Q: What does derived from G0W0@r2SCAN give for CdInAsS (space group R3m)?
A: The calculated abs(Eg(G0W0) − 2.3 eV) is 1.26 eV.

Task: estimate the DD-RSH-CAM with spin-orbit coupling result for GaSeCl (space group Pnnm).
Answer: calculated DD-RSH-CAM Eg(min. direct) − Eg(fundamental) 0.00 eV

Task: estimate the r²SCAN result for FeNiPt2 (space group P4/mmm).
Answer: root mean square Fermi velocity 6.17 10⁵ m/s

Q: What does r²SCAN give for Ca2Pt3Ge (space group R-3m)?
A: The net magnetization is 0.0 μB per atom.

Task: estimate the r²SCAN result for Li3Cu2Be (space group C2/m).
Answer: mass density 3.26 g/cm3, E_coh 2.68 eV/atom and density of states at the Fermi level 0.328 per eV per atom

Q: What does r²SCAN give for DyPdSb (space group F-43m) (temperature: 300)?
A: The phonon thermal conductivity κph in the direction where it is highest, from the Boltzmann equation with r2SCAN at room temperature is 6.89 W/(m·K), the mean κ_lat at room temperature with no phonon–isotope scattering (r2SCAN phonon BTE) is 7.06 W/(m·K), the 4-phonon to total scattering rate ratio for heat-carrying modes (phonon BTE, r2SCAN, 300 K) is 8 % and the Λ at κ_cum/κL = 0.5 (r2SCAN phonon BTE, 300 K) is 28.9 nm.

Task: estimate the r²SCAN result for Ta2Be2Ge (space group P4/mbm).
Answer: average volume per atom 13 Å³ per atom

Task: estimate the HSE result for Cs2CaHfO4 (space group I-4).
Answer: calculated Eg^dir 4.84 eV

Q: What does r2SCAN, Reuss's bound at 300 K give for MgAl2S4 (magnesium thioaluminate) (space group I-4)?
A: The r2SCAN Reuss-averaged bulk modulus at room temperature is 43 GPa.

Task: estimate the r2SCAN+rVV10 result for RbScS2 (space group R-3m).
Answer: enthalpy of formation -2.0 eV/atom

Q: What does r2SCAN+rVV10 give for ordered Rb0.8K1.2TlCl3 (space group P4/mmm)?
A: The average volume per atom is 27 Å³ per atom.

Q: What does r²SCAN give for T′-samarium copper oxide (space group I4/mmm)?
A: The average volume per atom is 13 Å³ per atom.